Calculated properties

Q: What does BLYP give for the SrLaO$_4$(010) surface [Cm] (t$_{film}$ = 10.1 Å)?
A: The near-Fermi-level density of states (DOS, window half-width ≈ 0.2 eV) is 1.204 states/eV per atom.

Q: What does r²SCAN give for the (100) face of Y-Cu-Bi compound YCuBi₂ [No. 129] (slab thickness = 9.0 Å)?
A: The near-Fermi-level density of states (DOS, window half-width ≈ 0.2 eV) is 0.420 states/eV per atom.

Task: estimate the HSE06 result for the (110) surface of Zr3Te [P4/mmm] (10.5 Å film).
Answer: near-Fermi-level density of states (DOS, window half-width ≈ 0.2 eV) 0.716 states/eV per atom

Task: estimate the GGA-PBEsol result for a (010) film of Hf3Ti2In (about 13 Å thick ({110} on the underlying tetragonal axes), with Mn for the outermost Ti).
Answer: near-Fermi-level density of states (DOS, window half-width ≈ 0.2 eV) 1.308 states/eV per atom, spin polarization near the Fermi level -19.78 % and largest atomic spin magnetic moment 3.288 Bohr magnetons

Task: estimate the r²SCAN result for the Pd$_5$Zn$_2$Si(100) surface [Pbam] (t$_{film}$ = 13.4 Å).
Answer: near-Fermi-level density of states (DOS, window half-width ≈ 0.2 eV) 0.301 states/eV per atom

Task: estimate the GGA-PBEsol result for the In$_2$Te(100) surface [Cmcm] (t$_{film}$ = 8.7 Å).
Answer: near-Fermi-level density of states (DOS, window half-width ≈ 0.2 eV) 0.343 states/eV per atom

Q: What does GGA-PBEsol give for the Hf$_4$TiN$_4$(001) surface [I4/m] (t$_{film}$ = 9.0 Å)?
A: The near-Fermi-level density of states (DOS, window half-width ≈ 0.2 eV) is 0.413 states/eV per atom.

Q: What does HSE06 give for the V$_5$WRu$_4$(101) surface [P4/mmm] (t$_{film}$ = 11.7 Å)?
A: The near-Fermi-level density of states (DOS, window half-width ≈ 0.2 eV) is 0.546 states/eV per atom.

Task: estimate the r²SCAN result for CoCuSn6 [R-3].
Answer: near-Fermi-level density of states (DOS, window half-width ≈ 0.2 eV) 0.537 states/eV per atom

Task: estimate the LDA result for the Ba$_2$AuSe(001) surface [Pmmn] (t$_{film}$ = 9.4 Å).
Answer: near-Fermi-level density of states (DOS, window half-width ≈ 0.2 eV) 0.920 states/eV per atom

Q: What does r²SCAN give for the (110) surface of UNi2In [Fm-3m] (4.5 Å film)?
A: The near-Fermi-level density of states (DOS, window half-width ≈ 0.2 eV) is 1.037 states/eV per atom, the spin polarization near the Fermi level is 72.89 % and the largest atomic spin magnetic moment is 2.409 Bohr magnetons.

Task: estimate the vdW-DF result for SrLaAgIn [F-43m].
Answer: near-Fermi-level density of states (DOS, window half-width ≈ 0.2 eV) 0.753 states/eV per atom and mean Fermi velocity ⟨v$_F$⟩ 4.045 10⁵ m/s

Q: What does GGA-PBEsol give for the Mg$_4$AgGa$_5$(101) surface [P4/mmm] (t$_{film}$ = 8.9 Å)?
A: The near-Fermi-level density of states (DOS, window half-width ≈ 0.2 eV) is 0.396 states/eV per atom.

Task: estimate the GGA-PBEsol result for the (110) surface of La2Rh2Ga [Cmce] (10.1 Å film).
Answer: near-Fermi-level density of states (DOS, window half-width ≈ 0.2 eV) 0.918 states/eV per atom

Task: estimate the r²SCAN+rVV10 result for the Nb$_2$Co(101) surface [I4/mcm] (t$_{film}$ = 7.7 Å).
Answer: near-Fermi-level density of states (DOS, window half-width ≈ 0.2 eV) 1.125 states/eV per atom

Q: What does r²SCAN+SOC give for the ordered Zr$_{0.8}$Ti$_{0.2}$In(110) surface [P4/mmm] (t$_{film}$ = 6.5 Å)?
A: The near-Fermi-level density of states (DOS, window half-width ≈ 0.2 eV) is 1.094 states/eV per atom.

Task: estimate the r²SCAN result for the Sr$_2$CaAu$_2$(100) surface [P4/mbm] (t$_{film}$ = 12.1 Å).
Answer: near-Fermi-level density of states (DOS, window half-width ≈ 0.2 eV) 0.601 states/eV per atom

Task: estimate the r²SCAN+SOC result for the europium dicarbide(100) surface [I4/mmm] (t$_{film}$ = 5.7 Å).
Answer: near-Fermi-level density of states (DOS, window half-width ≈ 0.2 eV) 1.284 states/eV per atom, largest atomic spin magnetic moment 6.443 Bohr magnetons and maximum absolute site-resolved orbital moment m$_{orb}$ 0.575 Bohr magnetons

Q: What does r²SCAN give for the ordered Ge$_{2.5}$Si$_{1.5}$C(010) surface [Imm2] (t$_{film}$ = 3.6 Å) (remark: doubtful)?
A: The near-Fermi-level density of states (DOS, window half-width ≈ 0.2 eV) is 0.255 states/eV per atom.

Q: What does HSE06 give for the IrRh$_4$(110) surface [I4/m] (t$_{film}$ = 8.5 Å)?
A: The near-Fermi-level density of states (DOS, window half-width ≈ 0.2 eV) is 1.017 states/eV per atom.

Q: What does MS1 give for YAlSi$_2$ [P-3m1]?
A: The near-Fermi-level density of states (DOS, window half-width ≈ 0.2 eV) is 0.273 states/eV per atom.

Q: What does BLYP give for the (10-10) surface of MoPd2Au2 [P-3m1] (9.7 Å film)?
A: The near-Fermi-level density of states (DOS, window half-width ≈ 0.2 eV) is 0.653 states/eV per atom.

Task: estimate the r²SCAN result for the YCu$_2$Zn(100) surface [Pnma] (t$_{film}$ = 10.2 Å).
Answer: near-Fermi-level density of states (DOS, window half-width ≈ 0.2 eV) 0.418 states/eV per atom

Task: estimate the rev-vdW-DF2 result for the Pd$_3$Ag$_2$Sn(001) surface [P2/m] (t$_{film}$ = 13.9 Å).
Answer: near-Fermi-level density of states (DOS, window half-width ≈ 0.2 eV) 0.376 states/eV per atom